With HSE06, we obtain for the N_O-V_Zn complex in wurtzite ZnO (P6_3mc) (total spin moment of 1 μB in the 0 charge state and 2 μB in the -1 charge state, with a metastable structure in the 0 charge state) (remark: one charge is never the lowest (negative U); may be a broken-symmetry spin state; such values missed their lab check) an E(q = 0, Req of q = -1) − E(q = 0, Req of q = 0) of 0.56 eV, a Huang–Rhys factor in charge state 0, starting from the geometry of charge state -1 of 17, a ħΩ (charge 0, 0/-1 configuration coordinate) of 24 meV, an E(q = -1, Req of q = 0) − E(q = -1, Req of q = -1) of 0.86 eV, a Huang–Rhys factor in charge state -1, starting from the geometry of charge state 0 of 24 and a ħΩ (charge -1, 0/-1 configuration coordinate) of 31 meV. With HISS, we obtain for Al on N's site in wurtzite AlN (P63mc) (net spin 0 μB at charge +4 and 1 μB at charge +3) (remark: the same atoms are lower as another defect; one charge is never the lowest (negative U); an unsure charge correction; such values missed their lab check) an E(q = +4, Req of q = +3) − E(q = +4, Req of q = +4) of 1.59 eV and an E(q = +3, Req of q = +4) − E(q = +3, Req of q = +3) of 1.26 eV. Calculations on the point defect Nb_Cd in cubic CdTe (spin-polarized, total moment 1 μB at charge state +2 and 2 μB at charge state +1) with DD-r2SCAN (remark: such values missed their lab check) yield an E(q = +2, Req of q = +1) − E(q = +2, Req of q = +2) of 0.26 eV, a Huang–Rhys factor in charge state +2, starting from the geometry of charge state +1 of 18, a ħΩ (charge +2, +2/+1 configuration coordinate) of 14 meV, an E(q = +1, Req of q = +2) − E(q = +1, Req of q = +1) of 0.27 eV, a Huang–Rhys factor in charge state +1, starting from the geometry of charge state +2 of 17 and a ħΩ (charge +1, +2/+1 configuration coordinate) of 15 meV. Calculations on the point defect Ag_Ge in rutile GeO2 (P4_2/mnm) (spin-polarized, total moment 2 μB at charge state -1 and 1 μB at charge state -2) with HISS (remark: such values missed their lab check) yield an E(q = -1, Req of q = -2) − E(q = -1, Req of q = -1) of 1.03 eV, a Huang–Rhys factor in charge state -1, starting from the geometry of charge state -2 of 15, a ħΩ (charge -1, -1/-2 configuration coordinate) of 63 meV, an E(q = -2, Req of q = -1) − E(q = -2, Req of q = -2) of 1.02 eV, a Huang–Rhys factor in charge state -2, starting from the geometry of charge state -1 of 15 and a ħΩ (charge -2, -1/-2 configuration coordinate) of 60 meV. Calculations on the point defect Hg_Ti in rutile (TiO2) (total spin moment of 0 μB in the 0 charge state and 1 μB in the -1 charge state, with a metastable structure in the -1 charge state) with r2SCAN (remark: one charge is never the lowest (negative U); one charge would lose its carrier to a band; depends on the cell's size; such values missed their lab check) yield an E(q = 0, Req of q = -1) − E(q = 0, Req of q = 0) of 0.28 eV, a Huang–Rhys factor in charge state 0, starting from the geometry of charge state -1 of 4.6, a ħΩ (charge 0, 0/-1 configuration coordinate) of 15 meV, an E(q = -1, Req of q = 0) − E(q = -1, Req of q = -1) of 0.29 eV, a Huang–Rhys factor in charge state -1, starting from the geometry of charge state 0 of 4.8 and a ħΩ (charge -1, 0/-1 configuration coordinate) of 15 meV. Calculations on Cl on S's site in 2H-WS2 (P63/mmc) (net spin 0 μB at charge +1 and 1 μB at charge 0) with DD-r2SCAN (remark: such values missed their lab check) yield an E(q = +1, Req of q = 0) − E(q = +1, Req of q = +1) of 0.36 eV, a Huang–Rhys factor in charge state +1, starting from the geometry of charge state 0 of 13, a ħΩ (charge +1, +1/0 configuration coordinate) of 28 meV, a ħΩ (charge 0, +1/0 configuration coordinate) of 17 meV and a free-to-bound emission linewidth at 0 K (hole capture in charge state 0) of 0.21 eV. With HSE06, we obtain for the point defect F_O in cubic Y2O3 (Ia-3) (spin-polarized, total moment 0 μB at charge state +1 and 1 μB at charge state 0) (remark: from an extrapolated curve; such values missed their lab check) an E(q = 0, Req of q = +1) − E(q = 0, Req of q = 0) of 1.29 eV and a Huang–Rhys factor in charge state 0, starting from the geometry of charge state +1 of 35. With r2SCAN, we obtain for Rh on Ga's site in zinc-blende GaAs (F-43m) (net spin 2 μB at charge 0 and 3 μB at charge -1) (remark: the spin is unsure; such values missed their lab check) an E(q = 0, Req of q = -1) − E(q = 0, Req of q = 0) of 0.11 eV, a Huang–Rhys factor in charge state 0, starting from the geometry of charge state -1 of 7.7, a ħΩ (charge 0, 0/-1 configuration coordinate) of 13 meV, an E(q = -1, Req of q = 0) − E(q = -1, Req of q = -1) of 0.12 eV, a Huang–Rhys factor in charge state -1, starting from the geometry of charge state 0 of 8.1 and a ħΩ (charge -1, 0/-1 configuration coordinate) of 14 meV. With r2SCAN+rVV10 with HSE06 band edges, we obtain for the point defect Sn_Se in rock-salt PbSe (remark: a lower state may be missing; a charge may not be stable; unreliable, as a larger cell changes the relaxation energy greatly; this method missed its lab check on levels) a structural relaxation energy after a defect of charge -1 captures an electron of 0.12 eV. Calculations on the point defect K_Ge in Ge-I with DD-RSH-CAM (remark: an unsure finite-size correction; a charge may not be stable; not converged with the cell's size; unreliable, as a larger cell changes the relaxation energy greatly; this method missed its lab check on levels) yield a Franck-Condon shift dFC for capture of a hole by a center of charge -2 of 0.18 eV. With HSE06, we obtain for the point defect N_C in C (Fd-3m) (spin-polarized, total moment 0 μB at charge state +1 and 1 μB at charge state 0) (remark: such values missed their lab check) an E(q = +1, Req of q = 0) − E(q = +1, Req of q = +1) of 1.36 eV, a Huang–Rhys factor in charge state +1, starting from the geometry of charge state 0 of 13, a ħΩ (charge +1, +1/0 configuration coordinate) of 101 meV, an E(q = 0, Req of q = +1) − E(q = 0, Req of q = 0) of 1.30 eV, a Huang–Rhys factor in charge state 0, starting from the geometry of charge state +1 of 15 and a ħΩ (charge 0, +1/0 configuration coordinate) of 87 meV. Calculations on the B_Si-Cu_i complex in α-quartz SiO2 (total spin moment of 1 μB in the -1 charge state and 0 μB in the -2 charge state, with a metastable structure in the -2 charge state) with HSE06 (remark: one charge is never the lowest (negative U); such values missed their lab check) yield an E(q = -1, Req of q = -2) − E(q = -1, Req of q = -1) of 1.44 eV, a Huang–Rhys factor in charge state -1, starting from the geometry of charge state -2 of 33, a ħΩ (charge -1, -1/-2 configuration coordinate) of 36 meV, an E(q = -2, Req of q = -1) − E(q = -2, Req of q = -2) of 1.57 eV, a Huang–Rhys factor in charge state -2, starting from the geometry of charge state -1 of 33 and a ħΩ (charge -2, -1/-2 configuration coordinate) of 40 meV. Calculations on N on O's site in ZrSiO4 (I41/amd) (net spin 1 μB at charge 0 and 0 μB at charge -1) with DD-r2SCAN (remark: such values missed their lab check) yield an E(q = 0, Req of q = -1) − E(q = 0, Req of q = 0) of 1.32 eV, a Huang–Rhys factor in charge state 0, starting from the geometry of charge state -1 of 27, a ħΩ (charge 0, 0/-1 configuration coordinate) of 43 meV, an E(q = -1, Req of q = 0) − E(q = -1, Req of q = -1) of 1.30 eV, a Huang–Rhys factor in charge state -1, starting from the geometry of charge state 0 of 25 and a ħΩ (charge -1, 0/-1 configuration coordinate) of 45 meV. With HISS, we obtain for Li on Ga's site next to O on N's site in wurtzite GaN (P63mc) (net spin 1 μB at charge 0 and 0 μB at charge -1) (remark: such values missed their lab check) an E(q = 0, Req of q = -1) − E(q = 0, Req of q = 0) of 0.85 eV, a Huang–Rhys factor in charge state 0, starting from the geometry of charge state -1 of 20, a ħΩ (charge 0, 0/-1 configuration coordinate) of 38 meV, an E(q = -1, Req of q = 0) − E(q = -1, Req of q = -1) of 0.96 eV, a Huang–Rhys factor in charge state -1, starting from the geometry of charge state 0 of 19 and a ħΩ (charge -1, 0/-1 configuration coordinate) of 46 meV. Calculations on the Al_Ga-V_O complex in monoclinic Ga2O3 (mean bond lengths 1.91 Å to the 3 Ga neighbours of the O site and 2.00 Å to the 6 O neighbours of the Ga site, net magnetization 0 μB at charge +2 and 1 μB at charge +1, metastable configuration of charge +2) with r2SCAN (remark: one charge is never the lowest (negative U); the pair isn't bound at some charges; from an extrapolated curve; such values missed their lab check) yield an E(q = +1, Req of q = +2) − E(q = +1, Req of q = +1) of 2.23 eV. With HSE06, we obtain for interstitial Mo in α-Al2O3 (R-3c) (net spin 2 μB at charge +2 and 1 μB at charge +1) (remark: such values missed their lab check) an E(q = +2, Req of q = +1) − E(q = +2, Req of q = +2) of 1.12 eV, a Huang–Rhys factor in charge state +2, starting from the geometry of charge state +1 of 13, a ħΩ (charge +2, +2/+1 configuration coordinate) of 80 meV, an E(q = +1, Req of q = +2) − E(q = +1, Req of q = +1) of 1.11 eV, a Huang–Rhys factor in charge state +1, starting from the geometry of charge state +2 of 13 and a ħΩ (charge +1, +2/+1 configuration coordinate) of 80 meV.